Calculated properties

r2SCAN run on Nb1 Ni12 Si3 (P4/mmm, #123) finished: partial DOS of Nb 4d states at EF per eV and Nb atom = 0.14, partial DOS of Ni 3d states at EF per eV and Ni atom = 0.22, partial DOS of Si 3p states at EF per eV and Si atom = 0.18
r2SCAN+rVV10 run on Ba1 Ir1 Si1 Sr1 (R3m, #160) finished: partial DOS of Ba 5d states at EF per eV and Ba atom = 0.85, partial DOS of Sr 4d states at EF per eV and Sr atom = 0.65, partial DOS of Ir 5d states at EF per eV and Ir atom = 0.72, partial DOS of Si 3p states at EF per eV and Si atom = 0.69
r2SCAN+rVV10 run on TlAg2AsSe4 (I222) finished: partial DOS of Tl 6s states at EF per eV and Tl atom = 0.00, partial DOS of Tl 6p states at EF per eV and Tl atom = 0.012, partial DOS of Ag 4d states at EF per eV and Ag atom = 0.005, partial DOS of As 4s states at EF per eV and As atom = 0.032, partial DOS of As 4p states at EF per eV and As atom = 0.001, partial DOS of Se 4p states at EF per eV and Se atom = 0.029
r2SCAN run on Zr5Pt3 (P63/mcm) finished: partial DOS of Zr 4d states at EF per eV and Zr atom = 1.09, partial DOS of Pt 5d states at EF per eV and Pt atom = 0.27
r2SCAN run on Y2FeCoGe2C (Cm) finished: partial DOS of Y 4d states at EF per eV and Y atom = 0.42, partial DOS of Fe 3d states at EF per eV and Fe atom = 0.68, partial DOS of Co 3d states at EF per eV and Co atom = 0.60, partial DOS of Ge 4s states at EF per eV and Ge atom = 0.018, partial DOS of Ge 4p states at EF per eV and Ge atom = 0.20, partial DOS of C 2p states at EF per eV and C atom = 0.11
r2SCAN run on S3 Sc6 Se1 (P21/m, #11) finished: partial DOS of Sc 3d states at EF per eV and Sc atom = 0.65, partial DOS of Se 4p states at EF per eV and Se atom = 0.037, partial DOS of S 3p states at EF per eV and S atom = 0.043
r2SCAN run on YScAu2 (P4/mmm) finished: partial DOS of Y 4d states at EF per eV and Y atom = 0.72, partial DOS of Sc 3d states at EF per eV and Sc atom = 0.77, partial DOS of Au 5d states at EF per eV and Au atom = 0.078
r2SCAN run on Co1 Pt2 (I4/mmm, #139) finished: partial DOS of Co 3d states at EF per eV and Co atom = 0.90, partial DOS of Pt 5d states at EF per eV and Pt atom = 0.37
r2SCAN run on Sc3CO2 (Immm) finished: partial DOS of Sc 3d states at EF per eV and Sc atom = 0.39, partial DOS of C 2p states at EF per eV and C atom = 0.063, partial DOS of O 2p states at EF per eV and O atom = 0.038
r2SCAN run on ZrPtAu (Cmcm) finished: partial DOS of Zr 4d states at EF per eV and Zr atom = 0.51, partial DOS of Pt 5d states at EF per eV and Pt atom = 0.099, partial DOS of Au 5d states at EF per eV and Au atom = 0.037
r2SCAN run on Ca1 La3 Pd12 (P4/mmm, #123) finished: partial DOS of Ca 3d states at EF per eV and Ca atom = 0.21, partial DOS of La 5d states at EF per eV and La atom = 0.36, partial DOS of La 4f states at EF per eV and La atom = 0.026, partial DOS of Pd 4d states at EF per eV and Pd atom = 0.092
r2SCAN run on In4 Pd1 Y5 (P4/mmm, #123) finished: partial DOS of Y 4d states at EF per eV and Y atom = 0.71, partial DOS of Pd 4d states at EF per eV and Pd atom = 0.19, partial DOS of In 5s states at EF per eV and In atom = 0.044, partial DOS of In 5p states at EF per eV and In atom = 0.27